MoNb2B2 [P4/mbm, No. 127]
functional: DFT-r2SCAN
mean Bader charge (Nb): 1.23 e
mean Bader charge (Mo): 0.02 e
mean Bader charge (B): -1.24 e

CaGa2O4 [Pna21]
functional: DFT-r2SCAN
mean Bader charge (Ca): 1.64 e
mean Bader charge (Ga): 1.91 e
mean Bader charge (O): -1.36 e